First-principles data

| crystal | space group | system | theory | remark | substitutional energy [eV] |
|---|---|---|---|---|---|
| ordered Al1.5Ga0.5O3 | Cm | H on the O site (site 3 of 6), 1/24 substitution | LAK | doubtful: it includes the strain energy of another functional's geometry | 7.96 |
| AlGaO3 | R3c | Si on the Ga site, 1/8 substitution | MACE-MPA-0 (machine-learned potential) | - | -1.22 |
| PbSnMg6O2 | I4/mmm | S on the O site, 1/6 substitution | MACE-MPA-0 (machine-learned potential) | - | 3.75 |
| Bi2Mg2Ba | P-3m1 | La on the Ba site, 1/6 substitution | DFT-r2SCAN | doubtful: it includes the strain energy of another functional's geometry | 1.04 |
| Co4SiGe3 | R3 | Ga substituting for Si, 1 in 4 | DFT-PBE | - | 0.44 |
| KLaTi2O6 | Cm | In substituting for Ti (site 2 of 2), 1 in 6 | DFT-PBE | - | 6.70 |
| cinnabar (HgS) | P3221 | Cl substituting for S, 1 in 12 | PBE+D3(BJ) | - | 0.27 |
| CaPd5Se | P4/mmm | In on the Ca site, 1/4 substitution | DFT-PBEsol | - | 0.14 |
| MoGeSi | I4mm | Nb on the Mo site, 1/9 substitution | DFT-PBE | doubtful: it includes the strain energy of another functional's geometry | -0.13 |
| NbTiAl10 | P312 | Sn substituting for Al (site 2 of 5), 1 in 30 | DFT-PBE | doubtful: it includes the strain energy of another functional's geometry | 0.74 |
| HgPt5P | P4/mmm | Au on the Pt site (12-fold site), 1/20 substitution | AM05 | doubtful: it includes the strain energy of another functional's geometry | -0.01 |
| Sn2Si3GeN8 | Pm | In on the Sn site (site 1 of 2), 1/4 substitution | DFT-r2SCAN | - | 1.59 |
| In2Ga3AlSb6 | Pmm2 | Te substituting for Sb (site 2 of 4), 1 in 12 | DFT-PBEsol | doubtful | 0.01 |
| cubic AlN | F-43m | Cd on the Al site, 1/27 substitution | LAK | doubtful: it includes the strain energy of another functional's geometry | 6.42 |
| sellaite (MgF2) | - | O on the F site, 1/16 substitution | DFT-PBEsol | - | 4.06 |
| Cu2AlGaO4 | P-3m1 | Na substituting for Cu, 1 in 8 | DFT-r2SCAN | doubtful: it includes the strain energy of another functional's geometry | -0.91 |
| rock-salt HfC | Fm-3m | Cl on the C site, 1/16 substitution | revPBE | doubtful: it includes the strain energy of another functional's geometry | 1.05 |
| AgScGe | P31m | Al on the Ge site (next to 6 Ag and 3 Sc), 1/18 substitution | r2SCAN+D3(BJ)-ATM | doubtful: it includes the strain energy of another functional's geometry | 0.31 |
| Cu3Au-type Rh3Hf | - | Zr on the Hf site, 1/8 substitution | revTPSS | doubtful: it includes the strain energy of another functional's geometry | 0.23 |
| TiSiO4 | Cmmm | Cl on the O site (next to 1 Si and 2 Ti), 1/16 substitution | MACE-MPA-0 (machine-learned potential) | - | 4.25 |
| SnHfS2Te2 | P3m1 | Bi on the Sn site, 1-in-4 doping, with -0.5% equibiaxial strain parallel to (0001) | DFT (LDA) | doubtful: it includes the strain energy of another functional's geometry | 0.39 |
| NbZrO4 | P-4m2 | In substituting for Nb, under -2.4% of biaxial strain in the (001) plane, 1 in 4 | DFT-r2SCAN | doubtful: it includes the strain energy of another functional's geometry | 0.65 |
| NbHfCN | R3m | Bi on the Nb site, 1/7 substitution | DFT-r2SCAN | doubtful: it includes the strain energy of another functional's geometry | 6.07 |
| W2S3Te | P3m1 | P substituting for S (site 3 of 3), 1 in 12 | PBE+D3(BJ) | - | 1.50 |